Simulation summary

According to MACE-MPA-0 (machine-learned potential), rhombohedral ordered Mg0.5Zn0.5O in R-3m (biaxial ε∥ = +1.6%, (0001) plane) has a mean atomic volume of 10 Å^3/atom.

At the revTPSS level, TaNbO5 in C2/m (-3.6% uniaxial strain along [010]) shows a calculated lowest direct bandgap of 2.447 eV.

At the GGA-PBEsol level, In5BN6 in P31m shows a mean atomic volume of 13 Å^3/atom.

According to r²SCAN, Sc3Al2N5 in C2/m (+1.5% biaxial strain in the (100) plane) has a direction-averaged hole mass mh (harmonic mean) of 0.434 m_e, an elastic strain energy of 6.615 meV per atom and a ⟨σ∥⟩ (tension positive) of 7.019 GPa.

At the GGA-PBE level, orthorhombic In2AlN3 in Cmc2_1 (pressure: 20 GPa) shows a length of lattice vector a of 3.273 Å, a b-axis lattice constant of 17.34 Å, a cell length c of 5.303 Å, a D_calc of 6.593 g/cc, an average nearest-neighbor distance of 1.969 Å and a distance from indium to the closest atom in its first coordination shell of 2.074 Å.

At the GGA-PBE level, rhombohedral Hf3GeO8 in R-3 shows a mean atomic volume of 11 Å^3/atom.

According to GGA-PBE, monoclinic TiSn3O8 in P2 has a heat of formation of -1.8 eV per atom.

At the PET-OMat-S (machine-learned potential) level, monoclinic Cu6S2HCl in C2 shows a mean atomic volume of 14 Å^3/atom.